compound	symmetry	theory	remark	conduction-band effective mass [mₑ]
NaAg₂ScCl₆ (sodium silver scandium chloride)	#148	GGA-PBEsol	doubtful	2.16
Sc3In3Al2N8	P2/m	GGA-PBEsol	doubtful	0.31
YAlPAs	#160	MS1	-	1.51
Rb2CdZn2O4	C2/m	r²SCAN	-	0.33
NaSbF6	R-3	GGA-PBEsol	-	0.95
CaSc2O4	Fd-3m	AM05	-	0.86
Mg₂Cd₂SeS₃	#25	GGA-PBEsol	-	0.26
Be2SnSiP4	I-4	r²SCAN	-	0.33
Ba4AsP11	P1	LDA	doubtful	0.68
KLi₂As (potassium lithium arsenide)	#160	GGA-PBEsol	doubtful: the gap is so narrow that the bands may be inverted	0.14
Lu₃BiO₄Br₄	#107	rVV10	-	0.47
CsLuO₂ (cesium lutetium oxide)	#194	LDA	-	0.43
Ga₃BN₂P₂	#115	r²SCAN	-	0.19
SrCd₂Br₅Cl	#8	AM05	-	0.39
LiGeP	#160	TASK	-	0.31
InAl₄Sb₅ (indium aluminum antimonide)	#82	LDA	doubtful	0.16
AgTlInAlF₆	#216	LAK	-	0.55
Cs₂KCo₃Se₆ (cesium potassium cobalt selenide)	#12	mBJ	doubtful	0.58
Al₄S₄IClBr₂	#1	r2SCAN+D3(BJ)	-	0.54
PdSnF₆ (palladium tin fluoride)	#166	HSE06	-	0.59
GaAl₃As₃Sb	#160	r2SCAN+D3(BJ)	-	0.16
MgCdHgZnSe₄	#6	GLLB-SC	-	0.12
LiBeAs (lithium beryllium arsenide)	#186	r2SCAN+D4	-	0.39
Ga4AlAs2Sb3	Cm	GGA-PBEsol	doubtful: the gap is so narrow that the bands may be inverted	0.02